Computed values

1. cubic In2O3, Te_O center, in the q = +2 charge state: r²SCAN (remark: such values missed their lab check, which had only other elements) initial-state In 3d binding-energy shift from the perfect crystal (one atom 2.6 Å from the defect's centre) 1.36 eV, initial-state In 3d binding-energy shift from the perfect crystal (one atom 2.8 Å from the defect's centre, the lower in value of 2 sorts there) 0.94 eV, initial-state In 3d binding-energy shift from the perfect crystal (one atom 2.8 Å from the defect's centre, the higher in value of 2 sorts there) 1.00 eV, initial-state In 3d binding-energy shift from the perfect crystal (one atom 3.3 Å from the defect's centre, the lower in value of 2 sorts there) 0.79 eV, initial-state In 3d binding-energy shift from the perfect crystal (one atom 3.3 Å from the defect's centre, the higher in value of 2 sorts there) 1.16 eV, initial-state In 3d binding-energy shift from the perfect crystal (one atom 3.5 Å from the defect's centre) 0.69 eV
2. GaInO4Zn in #10, V_In–Hf_In complex, Ga and Zn in ordered rows, defect charge -2, first In site: In–O 2.15–2.21 Å (×6), second In site: In–O 2.17–2.23 Å (×6): r²SCAN (remark: such values missed their lab check, which had only other elements) initial-state In 3d binding-energy shift from the perfect crystal (one atom 2.8 Å from the defect's centre, the lower in value of 2 sorts there) -0.67 eV, initial-state In 3d binding-energy shift from the perfect crystal (one atom 2.8 Å from the defect's centre, the higher in value of 2 sorts there) -0.57 eV, initial-state In 3d binding-energy shift from the perfect crystal (one atom 4.2 Å from the defect's centre) -0.83 eV, initial-state In 3d binding-energy shift from the perfect crystal (one atom 4.3 Å from the defect's centre) -0.96 eV, initial-state In 3d binding-energy shift from the perfect crystal (one atom 4.8 Å from the defect's centre) -0.97 eV